Calculated properties

Formula; Space group; Case; Functional; Remark; Result
amorphous In-Ga-Zn oxide (In:Ga:Zn = 1:1:2); -; "O atom (bonded to 1 In and 3 Zn; 3.88 Å from the defect) at interstitial H (charge +1; as a hydroxyl; nearest metals Zn at 2.6 Å, In at 2.6 Å, In at 2.8 Å, Zn at 2.8 Å and Ga at 3.0 Å)"; r²SCAN; "such values missed their lab check; a learned potential made the glass"; "¹⁷O C_Q -1.54 MHz; η (EFG) 0.34"
bare Ru(0001); -; "reaction Ru(EtCp)2 → C14H17Ru* + H* (by C-H scission; Ru(EtCp)2 = bis(ethylcyclopentadienyl)ruthenium) at a full inhibitor layer of diethyl sulfide (bound by Et2S → C2H5S* + C2H5*; 2.5 per nm²), 1.57 nm² cell"; r2SCAN+rVV10; "not checked against measurements; the inhibitors move aside, over an unknown barrier"; adsorbed-product state energy with respect to the isolated reactants 0.26 eV
hexagonal wurtzite ZnO; -; (0001) film strained biaxially by +1%, no domain walls; r2SCAN+rVV10; -; "clamped-ion contribution to the piezoelectric constant e33 -0.66 C/m2; ionic contribution to the piezoelectric coefficient e33 2.12 C/m2; clamped-ion elastic constant C33 297 GPa"
CuAu-ordered GaAlAs₂; #115; substitutional Pb impurity at the Al site (PbAl), atomically ordered alloy; HSE; "a charge may not be stable; this method missed its lab check"; lowest thermodynamically stable charge state -1 e
the reaction NH3* + Cl* → NH2* + HCl* on Si-terminated ZrSi2(021) (axes c < a < b); -; -; harmonic transition-state theory on rev-vdW-DF2; this method missed its lab check on barriers; "base-10 logarithm of the per-site forward rate constant in s⁻¹ at 200 °C and unit coverages 0.8; base-10 logarithm of the per-site forward rate constant in s⁻¹ at 300 °C and unit coverages 2.8; base-10 logarithm of the per-site forward rate constant in s⁻¹ at 400 °C and unit coverages 4.3; lg(k_rev/s⁻¹) at 300 °C, site-normalised, unit coverages 9.5"
the gas-phase dissociation SiCl2(NCO)⁺ → SiCl2⁺ + NCO; -; -; ωB97M-V//ωB97X-D3(BJ); not checked against measurements; 0 K dissociation energy 5.09 eV
the gas-phase reaction Al(CH3)I2 → AlI + CH3I; -; -; transition-state theory on r2SCAN-D4//PBE0-D3(BJ) with Lindemann falloff; "the same calculation in ωB97M-V missed its lab check on main-group rates; the program warned about an electronic state"; log10 of the rate constant in s⁻¹ at 300 °C in 100 Pa of N₂ -19.7
Zn-W co-doped wurtzite GaN with 12.5% Zn and 4.17% W on the cation sites; -; no applied stress, one SQS realization with cell contents Ga₄₀Zn₆W₂N₄₈; LDA; not checked against measurements; "static relative permittivity εr normal to c at constant strain 11.11; ε∥(0) for E ∥ c at fixed strain 13.00"
Pb2ZrTiO6; R3m; interstitial As; r²SCAN; -; "shortest As–O bond length, q = +5 1.79 Å; shortest As–O bond length, q = +3 1.79 Å; shortest As–O bond length, q = +2 1.83 Å; shortest As–O bond length, q = +1 1.87 Å; shortest As–O bond length, q = -1 1.88 Å"
the (012) twin boundary in MnP-type NiSi; -; -; r2SCAN + Landauer transport; this method missed its lab check on pure metals' clean boundaries; "AR 1.67 fΩ m²; average reflection probability R 47.2 %; Landauer G/A 0.2823 ×10¹⁵ S/m²"
aqueous conversion of [La(OH)(H2O)7]²⁺ (dodecahedral, singlet) to [La(OH)(H2O)6]²⁺ (pentagonal bipyramidal, singlet); -; H₂O(l) used to balance the equation; LC-ωPBE-D3(BJ)/SMD//B3LYP-D4 with no outer waters; not checked against measurements; standard Gibbs energy change (ΔG°, 25 °C) -0.9 kJ mol⁻¹
Se_ad on free-standing ML InSe; -; -; HSE; "the defect holds the carrier little better than the perfect sheet does; the same atoms are lower as another defect; such values missed their lab check"; "ε(2+/+) − Ev -0.59 eV; Ec − ε(2+/+) 2.85 eV; ε(+2/+1) − E_vac -7.02 eV"
polar orthorhombic ZrO₂; -; substitutional Sn impurity at the Zr site (SnZr); r2SCAN with HSE06 band edges; a further charge may be stable; "max. stable charge state q 0.00 e; lowest thermodynamically stable charge state -2 e"
CO on the mixed aluminum/scandium-terminated Al₃Sc (111) surface; -; -; RPBE//rev-vdW-DF2; "the same calculation in rev-vdW-DF2 missed its lab check; some starts fell apart, so it may be short-lived"; "binding energy to the surface (negative if bound) -0.79 eV; formation energy referenced to gas-phase CH₄, H₂O and H₂ 1.93 eV"
α-cristobalite SiO2(101) with 4.9 single silanols per nm²; -; etch step (*O)3Si(OH) + HCl(g) + H2O(g) → (*O)3SiCl + H2O(g) + H2O(g) (HCl replacing OH, with H2O as the proton's relay), 1.63 nm² cell; ωB97M-V//r2SCAN+rVV10 with a CCSD(T) cluster correction; "r2SCAN+rVV10 missed its lab check on barriers; a higher saddle may lie on the way; the saddle covers only a later part of the step; the saddle covers only part of the step"; activation energy of the reverse reaction, measured from the adsorbed products 0.45 eV
the aqueous equilibrium [Ru(C6H4O2)(H2O)4]⁺ + C6H4O2²⁻ ⇌ [Ru(C6H4O2)2(H2O)2]⁻ + 2 H2O; -; ligand, in any protonation state: catecholate; r2SCAN-D4/SMD//B3LYP-D4 with no outer waters; "the same calculation in ωB97M-V/SMD missed its lab check; the method's mean absolute error on like measurements is 8.8 log units"; log K for binding at 25 °C 33.1
hydroxylated (111)-oriented slab of bixbyite Y₂O₃ with 3.1 bridged OH groups per nm²; -; "C atom (in C6H6N; bonded to H and 2 C; C-C 1.39 to 1.40 Å) of the adsorbed product of the step OH* + aniline → NHPh* + H2O, adsorbate coverage of 0.52 per nm²"; r2SCAN+rVV10; the product may have lower forms; "C–H bond length 1.08 Å; vertical position with respect to the top non-H surface atom prior to adsorption 1.5 Å"
ZrClBr₂ → ZrClBr + Br (gas phase); -; -; CCSD(T)//ωB97X-D3(BJ); not checked against measurements; bond strength (BDE, 0 K) 4.59 eV
Sr-Zr co-doped wurtzite GaN with 4.17% Sr and 4.17% Zr on the cation sites; -; no applied stress, one SQS realization with cell contents Ga₄₄Sr₂Zr₂N₄₈; GGA-PBEsol; not checked against measurements; "static relative permittivity εr normal to c at constant strain 10.82; ε∥(0) for E ∥ c at fixed strain 12.45"
the gas-phase dissociative ionization e⁻ + RuH4 → RuH3⁺ (rearranged) + H + 2 e⁻; -; -; PBE0-D3(BJ)//ωB97X-D3(BJ); not checked against measurements; thermodynamic threshold energy at 0 K 10.52 eV
reaction CoH(PF3)4(g) + 1/2 Si2H6(g) → CoSi(s) + 4 PF3(g) + 2 H2(g); -; -; rev-vdW-DF2; this method missed its lab check, putting depositions too far uphill; "electronic energy of reaction 0.64 eV; reaction Gibbs energy at 200 °C with all gaseous species at partial pressures of 1 bar -2.75 eV; reaction Gibbs energy at 300 °C with all gaseous species at partial pressures of 1 bar -3.39 eV; reaction Gibbs energy at 400 °C with all gaseous species at partial pressures of 1 bar -4.02 eV"
H₂S adsorption on hydroxylated hexagonal La₂O₃(0001), OH coverage 10.0 nm⁻²; -; non-dissociative adsorption, θ = 0.83 nm⁻²; RPBE-D3//r2SCAN+rVV10; "not checked against measurements; one of several forms of this termination; the surface is metastable, as it has a lower form; at best metastable, as a reacted form is lower in r2SCAN+rVV10"; ΔE_ads (negative means binding) -0.43 eV
gaseous Rh(CO)3(NO)⁻; -; doublet, anion of: tricarbonyl(nitrosyl)rhodium; ωB97X-D3(BJ); -; zero-point energy 0.787 eV
hexagonal LiHg₃; #194; structure optimized with r2SCAN; r²SCAN; -; "(ρ₀λ)_a, constant mean free path 15.4 ×10⁻¹⁶ Ω m²; ρ₀λ product along c (constant mean free path approximation) 10.4 ×10⁻¹⁶ Ω m²; ρ×λ figure of merit (constant mean free path, from the isotropic average of the conductivity tensor) 13.3 ×10⁻¹⁶ Ω m²"